Calculated properties

dimerized Si₀.₅Ge₀.₅(100)-(2×1) with all dimer atoms singly capped by hydrogen, etch step (*Ge)(*Si)(*SiH)GeH + HF(g) → (*Ge)(*SiH)GeHF + *SiH (HF breaking the Ge-Si back bond), reacting Ge (pre-reaction bonds Ge–H 1.54, Ge–Si 2.40/2.46, Ge–Ge 2.44 Å), 2.40 Å bond broken, 1.22 nm² slab cell
functional: r2SCAN+rVV10
remark: one random arrangement of the alloy
Ge-F distance at the transition state (a bond that the reaction forms): 2.08 Å
Si-H distance at the transition state (a bond that the reaction forms): 1.84 Å
fluorine–hydrogen separation in the transition state for the bond that breaks: 1.11 Å
germanium–silicon separation in the transition state for the bond that breaks: 3.08 Å
TS imag. freq. (lower limit): 587 cm⁻¹

Ge(111):H (1 H per top Ge), etch step (*Ge)GeBr3 + HF(g) + H2O(g) → *GeH + GeBr3F(g) + H2O(g) (HF breaking the last Ge-Ge back bond, with H2O as the proton's relay), lateral cell size: 1.25 nm²
functional: r2SCAN+rVV10
Ge-F distance at the transition state (a bond that the reaction forms): 1.86 Å
O-H distance at the transition state (a bond that the reaction forms): 0.99 Å
Ge-H distance at the transition state (a bond that the reaction forms): 1.88 Å
fluorine–hydrogen separation in the transition state for the bond that breaks: 1.73 Å
oxygen–hydrogen separation in the transition state for the bond that breaks: 1.38 Å
scissile Ge–Ge bond length in the transition-state geometry: 2.92 Å